According to r²SCAN, Au-197 Moessbauer spectrometry of Er2Au2Sn (P4_2/mnm) has a quadrupole splitting ΔE_Q of Au of -1.06 mm/s, a principal component of the electric field gradient at the gold site of -9.17 ×10²¹ V/m² and an Au-site field-gradient asymmetry parameter of 0.74.

According to r²SCAN, Zr2CoIr (Amm2) has a mean spins by Hirshfeld partitioning (Co) of 0.98 μB.

According to r2SCAN+rVV10, P-43m Cu3VS4(110) on P-4m2 InGaSb2(100) [zincblende (110)] has an ideal work of separation of 0.53 J/m² and an interfacial dipole of 1.61 eV.

At the r²SCAN level, LaNi4Rh (Cmmm) shows a spin-wave stiffness constant D of 401 meV Å² and an A_exch of 4.1 pJ/m.

At the r2SCAN + spin-orbit coupling level, LaMnNiGe2 (I-4m2) shows an orbital magnetic moment of lanthanum with spins along c of -0.003 μ_B, an orbital magnetic moment of manganese with spins along c of 0.009 μ_B, a μ_orb of La (spins ∥ a) of 0.002 μ_B and a μ_orb of Mn (spins ∥ a) of 0.012 μ_B.

According to r²SCAN, EuPd3B (Pm-3m) (remark: elastically unstable) has a 44 component of the elastic stiffness tensor in Voigt notation of -7.1 GPa.

At the r2SCAN+U with HSE06's shift level, a-Bi22.8La17.2O60 (remark: a learned potential made the glass) shows a calculated E_Tauc of 3.133 eV and a RI at 633 nm of 2.228.

According to r2SCAN+rVV10, orthorhombic Si2N2O (100) with an orthorhombic TaVO5 (100) overlayer has an ideal work of separation of 1.61 J/m² and an interfacial dipole of 1.08 eV.

According to r2SCAN+rVV10, Au-197 Moessbauer spectrometry of C14H20AuNS (P-1) has a quadrupole splitting ΔE_Q of Au of -8.14 mm/s, a principal component of the electric field gradient at the gold site of -76.4 ×10²¹ V/m² and an Au-site field-gradient asymmetry parameter of 0.15.

At the r2SCAN with HSE06 band edges level, a substitutional Nb impurity at the Mo site in TmMoO4F (C2/m) (at the chemical potential limit most favorable to the defect) (remark: further charges may be stable) shows an E_form (E_F at midgap) of 1.90 eV.

According to r2SCAN with HSE06 band edges, a Lu antisite on the Nb site in fergusonite lutetium niobate (C2/c) (at the chemical potential limit most favorable to the defect) has an E_form (E_F at midgap) of 0.67 eV.

At the r²SCAN level, LiNbO3-type ZnTiO3 (R3c) shows a hole-polaron mass m_pol of 6.3 m_e.

According to r2SCAN+rVV10 with HSE06 band edges, tetragonal TlInSe2 (100) on top of monoclinic YTaO4 (010) has a CBO (TlInSe2 relative to YTaO4) of -1.63 eV.

At the r²SCAN level, LaIrGa4 (Cmcm) shows a principal component of the electric field gradient at the iridium site of 9.72 ×10²¹ V/m² and an Ir-site field-gradient asymmetry parameter of 0.39.

According to r²SCAN, Ca2OsIO6 (C2/m) has a principal component of the electric field gradient at the osmium site of -32.4 ×10²¹ V/m² and an Os-site field-gradient asymmetry parameter of 0.21.

According to r²SCAN, Ta4W3Mo (Pmmm) has a minimum unscreened ħω_p over polarizations of 7.09 eV and an energy of the lowest plasmon mode of 14.97 eV.

According to r²SCAN, DyAu2Si2 (I4/mmm) has a principal component of the electric field gradient at the gold site of -12.1 ×10²¹ V/m², an Au-site field-gradient asymmetry parameter of 0.00, an Au quadrupolar coupling constant C_Q (absolute value) of 160 MHz, a highest-frequency Au NQR line of 80.0 MHz and a principal component of the electric field gradient at the silicon site of -0.12 ×10²¹ V/m².

According to r²SCAN, Mn2Fe5Al (I4/mmm) has an energy of the lowest plasmon mode of 16.01 eV.

According to r2SCAN+U, Sr2FeGaO5 (Cmc2_1) has a Θ_CW of -76 K.

According to r²SCAN, Ag2In2SnS6 (C2/m) has a calculated volume deformation potential of the minimum direct band gap of 13.2 eV.

According to r²SCAN, Sc2WO6 (P321) has an rms atomic displacement of scandium per Cartesian direction at 298 K of 0.073 Å, an rms atomic displacement of tungsten per Cartesian direction at 298 K of 0.063 Å and an rms atomic displacement of oxygen per Cartesian direction at 298 K of 0.077 Å.

At the r2SCAN+rVV10 level, cubic ZnAl2O4 (111) with an orthorhombic Ge2ON2 (110) overlayer shows an ideal work of separation of 2.05 J/m² and an interfacial dipole of -0.23 eV.

According to r²SCAN, CaMnO2Cl (C2/m) has an antiferromagnetic ordering temperature of 96 K, a mean-field ordering temperature of 299 K, a Θ_CW of -262 K, a magnon bandwidth W of 38 meV, a maximum spin wave speed c_max of 14 km/s and a spin-wave velocity along the slowest direction of 0.94 km/s.

According to HSE06 + spin-orbit coupling, free carriers (electrons) in PZT 50/50 (P4mm) has a (S²σ/τ)_max at T = 300 K of 6.0 ×10¹⁰ W/(m K² s), a (S²σ/τ)_max at T = 600 K of 20 ×10¹⁰ W/(m K² s) and a (S²σ/τ)_max at T = 900 K of 36 ×10¹⁰ W/(m K² s).